First-principles data

| Crystal | Space group | Case | Functional | Remark | Isotropic component of the ¹⁷⁷Hf hyperfine tensor [MHz] | ¹⁷⁷Hf dipolar HFC A_dip (A∥ = A_iso + 2A_dip) [MHz] |
|---|---|---|---|---|---|---|
| HfO2 | Pca21 | Al on Hf's site next to interstitial H, charge +1, spin 1/2, about C1 symmetry, nucleus: Hf with 7 O at 2.05 to 2.26 Å, 2.13 Å from the atom with the most spin | PBEsol on HSE06 geometries | a lower, rearranged state exists; the electron may be partly the host's own; the isotropic part lacks core polarization | -10.7 | -0.14 |